Boltzmann equation in PET-MAD (on a structure that the potential relaxed and DFT didn't) predicts that NaLiSe in P4/nmm (temperature: 300) has a mean free path above which phonons carry half of the heat at 300 K (Boltzmann transport, machine-learned potential) of 9.8 nm.